PBEsol at r2SCAN's lattice gives a defect pair of nitrogen substituting for oxygen and carbon substituting for oxygen in polar orthorhombic HfO2 (Pca21) (charge state +1, 4-fold coordinated O site, C1 symmetry) a d(C–N) at the defect of 1.331 angstrom.
DFT-PBEsol gives a defect pair of the boron vacancy and carbon substituting for boron in h-BN (q=-2, site symmetry C1, expt. lattice) a d_min(C–N) at the defect of 1.284 angstrom.
r2SCAN+rVV10 predicts that a C atom (bonded to N and 3 C; one of 2 alike) of intact adsorbed SiH2(NHtBu)2 on hydroxylated monoclinic ZrO2 (-111) facet with 4.5 μ-OH groups per nm² (at a coverage of 0.75/nm²) (remark: a bond of the surface opens) has an internuclear distance of the carbon-nitrogen bond of 1.49 angstrom, a C-C bond distance of 1.53 angstrom and a height z (z = 0 at the top heavy atom of the adsorbate-free surface) of 2.6 angstrom.
r2SCAN+rVV10 predicts that a C atom (in C12H31MoN4; bonded to N and 3 C; one of 2 alike) of reacted Mo(NtBu)2(NMe2)2 (turned into C12H31MoN4 (with H from the slab, on O)) on amorphous Al2O3 with 7.2 OH per nm² (coverage 0.45 per nm²) (remark: one small patch, and a learned potential made the glass; the surface is metastable, as it has a lower form; other products may be lower) has an internuclear distance of the carbon-nitrogen bond of 1.44 angstrom, a C-C bond distance of 1.53 angstrom and a height z (z = 0 at the top heavy atom of the adsorbate-free surface) of 3.5 angstrom.
RPBE gives a defect pair of nitrogen substituting for sulfur and carbon substituting for sulfur in 2H-MoS2 (2H, expt. lattice, q = -1, defect point group C_3v) a d(C–N) at the defect of 1.597 angstrom.